Simulation summary

At the r2SCAN level, AlTa₃O₉ (P6̄c2) (remark: without LO-TO splitting) shows a top zone-centre optical mode of 1008 cm^-1. According to r2SCAN+rVV10, Mg₃V₂O₈ (Cmce) (remark: without LO-TO splitting) has a top zone-centre optical mode of 929 cm^-1. At the r2SCAN level, MgHgO₂ (R3̄m) (remark: without LO-TO splitting) shows a top zone-centre optical mode of 682 cm^-1.